According to transition-state theory on ωB97M-V//r²SCAN+rVV10, the reaction HfCl4 → HfCl3* + Cl* at a full inhibitor layer of aniline (bound by aniline → aniline*; 3.3 per nm²), less one molecule per cell, on amorphous HfO2 with 6.7 F per nm² (1.19 nm² cell, gas at 10 Pa) (remark: not checked against measurements; a lower path may exist; from a constrained structure, not a true saddle; in the adsorbed product the ligand only bridges to the surface; one patch of a glass that a learned potential made; the product can fall back, so it assumes a further step that takes 1 s; the rate leaves out the wait in a deeper state, so may be far too fast; the slab has a lower form; the top may be a constrained point on the way into the layer; the top of the way in, as none of the reaction's own was located; with estimated vibrations) has a log₁₀ of the net reaction rate per surface site (s⁻¹) at 150 °C, side reactions ignored of 4.1, a log₁₀ of the net reaction rate per surface site (s⁻¹) at 250 °C, side reactions ignored of 4.0 and a log₁₀ of the net reaction rate per surface site (s⁻¹) at 350 °C, side reactions ignored of 2.2.